{"formula": "amorphous Al2O3 with 7.2 OH per nm²", "case": "reaction AlMe3 → AlMe2* + Me* (AlMe3 = trimethylaluminium) at a full inhibitor layer of bis(dimethylamino)dimethylsilane (bound by SiMe2(NMe2)2 + H* → SiC4H12N* + C2H7N; 1.8 per nm²), less one molecule per cell,, 1.11 nm² cell, gas at 10 Pa", "xc": "transition-state theory on HSE06-D3(BJ)//r2SCAN+rVV10", "remark": "not checked against measurements; one patch of a glass that a learned potential made; the slab has a lower form; with estimated vibrations", "log10 of the surface reaction rate constant relative to the adsorbed state, k in s⁻¹, T = 250 °C": 8.8}
{"formula": "amorphous Si3N4 with 4.3 NH2 and 4.3 NH per nm²", "case": "reaction N-H* + CoCp(CO)2 → N-Co(CO)2* + CpH (CoCp(CO)2 = dicarbonyl(cyclopentadienyl)cobalt), 1.16 nm² cell, gas at 10 Pa", "xc": "transition-state theory on optB88-vdW//r2SCAN+rVV10", "remark": "r2SCAN+rVV10 missed its lab check on sticking probabilities; its edge-sharing tetrahedra may be unusually reactive; one patch of a glass that a learned potential made; the slab has a lower form; with estimated vibrations", "log10 of the surface reaction rate constant relative to the adsorbed state, k in s⁻¹, T = 250 °C": -4.3}